Computed values

Calculations on GaAsSSe3 (P1) with r2SCAN yield a formation energy from the elements of -0.3 eV per atom.
Calculations on ZrIr$_{2}$SSe$_{5}$ (Cm) with rVV10 yield a formation energy from the elements of -0.6 eV per atom.
With optB86b-vdW, we obtain for lanthanum hafnium germanide (LaHfGe) (P4/nmm) a formation energy from the elements of -0.6 eV per atom.
Calculations on Mg$_{2}$Cd$_{3}$S$_{4}$Se (Imm2) with r2SCAN yield a formation energy from the elements of -1.1 eV per atom.
With r2SCAN+SOC, we obtain for the Ti-Nb-Au compound Ti$_{2}$NbAu (Fm$\bar{3}$m) a formation energy from the elements of -0.3 eV per atom.
Calculations on Mo2RuAl3 (P63/mmc) with MACE-MPA-0 (machine-learned potential) yield a formation energy from the elements of -0.3 eV per atom.
Calculations on lanthanum gold fluoride (LaAu$_{5}$F$_{8}$) (I$\bar{4}$m2) with PBEsol yield a formation energy from the elements of -1.4 eV per atom.
Calculations on SrCaO4 (P2/c) with LDA (remark: doubtful: it includes the strain energy of another functional's geometry) yield a formation energy from the elements of -2.3 eV per atom.
Calculations on lithium aluminum telluride (LiAlTe$_{2}$) (P$\bar{3}$m1) with PBEsol yield a formation energy from the elements of -0.6 eV per atom.
Calculations on BaCuAgVS4 (C2) with r2SCAN yield a formation energy from the elements of -1.1 eV per atom.
With BEEF-vdW, we obtain for Rb$_{2}$TeBr$_{4}$I$_{2}$ (C2/m) a formation energy from the elements of -1.2 eV per atom.
Calculations on TiSn$_{3}$S$_{5}$Se$_{3}$ (R3m) with PBEsol yield a formation energy from the elements of -0.6 eV per atom.
With HSE06, we obtain for Cu$_{2}$SnS$_{2}$Se (Imm2) a formation energy from the elements of -0.4 eV per atom.
With SevenNet-0 (machine-learned potential), we obtain for indium aluminum oxide (In$_{6}$Al$_{2}$O) (Fm$\bar{3}$m) a formation energy from the elements of 0.0 eV per atom.
With rev-vdW-DF2, we obtain for the In-Sc-Os compound In$_{3}$Sc$_{2}$Os (P4/mmm) a formation energy from the elements of -0.3 eV per atom.
Calculations on cobalt cadmium boride (Co$_{3}$Cd$_{2}$B$_{2}$) (Cmmm) with PBEsol yield a formation energy from the elements of 0.0 eV per atom.
Calculations on NbS2F2 (P-1) with SevenNet-l3i5+D3(BJ) (machine-learned potential) yield a formation energy from the elements of -1.9 eV per atom.
Calculations on francium lutetium telluride (FrLuTe$_{2}$) (P6$_{3}$/mmc) with PBEsol yield a formation energy from the elements of -1.3 eV per atom.
With LDA, we obtain for Cu2Pt (Fd-3m) a formation energy from the elements of 0.0 eV per atom.
With HSE06, we obtain for magnesium cadmium zinc oxide (MgCdZn$_{2}$O$_{4}$) (R3m) (remark: doubtful: it includes the strain energy of another functional's geometry) a formation energy from the elements of -1.7 eV per atom.
With PET-OMat-S (machine-learned potential), we obtain for the Mg-Rh-In compound Mg$_{2}$Rh$_{3}$In (Cmmm) a formation energy from the elements of -0.5 eV per atom.
Calculations on In$_{2}$AlBSb$_{4}$ (Amm2) with mBEEF yield a formation energy from the elements of 0.1 eV per atom.
Calculations on ordered In0.5Ga0.5AlBSb3 (Cm) with r2SCAN yield a formation energy from the elements of 0.1 eV per atom.
With LDA, we obtain for magnesium mercury telluride (Mg$_{3}$HgTe$_{4}$) (Pm) (remark: doubtful: it includes the strain energy of another functional's geometry) a formation energy from the elements of -0.6 eV per atom.